{"compound": "Ag", "space_group": "Fm-3m", "system": "Ca replacing Ag at the peak of the γ-surface path for a 1/6[11-2] displacement on (111)", "method": "PBEsol on r2SCAN geometries", "remark": "not checked against measurements", "ΔE_seg (site adjacent to the fault plane, nearest position, negative = segregation favored) [eV]": -0.093}
{"compound": "CSi", "space_group": "F-43m", "system": "As substituting for Si at the (110) antiphase boundary, after a lateral shift from the ideal structure, charge state +1", "method": "r2SCAN meta-GGA", "remark": "not checked against measurements", "ΔE_seg (site adjacent to the fault plane, nearest position, negative = segregation favored) [eV]": -0.988}
{"compound": "single Ga-for-Ni substitution (site depth 0.7 Å) in Ni-terminated δ-Ni2Si(100)", "system": "lattice parameters b < a < c, Ga moves off the lattice site on relaxation", "method": "BEEF-vdW on rescaled rev-vdW-DF2 geometries", "remark": "the same calculation in rev-vdW-DF2 missed its lab check on pure metals; reference state: a host atom moved far off its site", "energy of the impurity at this site relative to the same kind of site 3.8 Å deep (negative means more stable here) [eV]": -1.38}
{"compound": "F substituting for one Co atom at a depth of 3.0 Å in Co/Si-terminated CoSi(100)", "system": "F moves off-site on relaxation", "method": "BEEF-vdW on rescaled rev-vdW-DF2 geometries", "remark": "the same calculation in rev-vdW-DF2 missed its lab check on pure metals", "energy of the impurity at this site relative to the same kind of site 4.3 Å deep (negative means more stable here) [eV]": -0.53}
{"compound": "TiN", "space_group": "Fm-3m", "system": "Si on Ti's site at the top of the slip by 1/2[1-10] on (110)", "method": "RPBE on r2SCAN geometries", "remark": "not checked against measurements; the reference site may not be converged", "ΔE_seg (site adjacent to the fault plane, nearest position, negative = segregation favored) [eV]": -0.274}
{"compound": "GaN (gallium nitride)", "space_group": "P6_3mc", "system": "substitutional Fe on the Ga site at the (11-20) prismatic stacking fault, fault vector 1/2[1-101], defect charge q = 0", "method": "PBEsol on r2SCAN geometries", "remark": "not checked against measurements", "ΔE_seg (site adjacent to the fault plane, nearest position, negative = segregation favored) [eV]": -0.136}
{"compound": "F_Ta in ε-TaN(10-11) (N termination, site depth 0.6 Å)", "system": "F moves off-site on relaxation", "method": "r2SCAN+rVV10 on rescaled rev-vdW-DF2 geometries", "remark": "the same calculation in rev-vdW-DF2 missed its lab check on pure metals; metastable, as the impurity lies over 1 eV lower away from the site; reference state: metastable, as a structure with a displaced host atom lies lower", "energy of the impurity at this site relative to the same kind of site 3.7 Å deep (negative means more stable here) [eV]": -3.37}
{"compound": "GaAs (gallium arsenide)", "space_group": "F-43m", "system": "helium interstitial at an intrinsic-type stacking fault with (111) fault plane, q = 0", "method": "HSE06 on r2SCAN geometries (VASP)", "remark": "not checked against measurements", "segregation energy at the lowest-energy site in the fault (negative = bound) [eV]": -0.194}
{"compound": "CdTe (cadmium telluride)", "space_group": "F-43m", "system": "helium interstitial at a coherent twin boundary (CTB) lying on (111), twinned by rotation, not reflection, net charge 0", "method": "r2SCAN meta-GGA", "remark": "not checked against measurements", "segregation energy at the lowest-energy site in the fault (negative = bound) [eV]": -0.075}
{"compound": "BP", "space_group": "F-43m", "system": "indium on a boron site at a coherent twin boundary (CTB) on (111), twinned by rotation, not reflection, net charge 0", "method": "HSE06 on r2SCAN geometries (VASP)", "remark": "not checked against measurements", "ΔE_seg (site adjacent to the fault plane, nearest position, negative = segregation favored) [eV]": -0.179}
{"compound": "Ru", "space_group": "P6_3/mmc", "system": "Li_Ru at the (0001) I2 stacking fault", "method": "PBEsol on r2SCAN geometries", "remark": "not checked against measurements; the reference site may not be converged", "ΔE_seg (site adjacent to the fault plane, nearest position, negative = segregation favored) [eV]": -0.324}
{"compound": "ruthenium incorporated at one Si lattice site 2.7 Å beneath the IrSi(011) surface (Si-terminated)", "system": "indexed with b < a < c", "method": "rev-vdW-DF2", "remark": "this method missed its lab check on pure metals; a whole plane shifted sideways, so it may depend on the slab's size; reference state: a whole plane shifted sideways, so it may depend on the slab's size", "energy of the impurity at this site relative to the same kind of site 4.5 Å deep (negative means more stable here) [eV]": 0.33}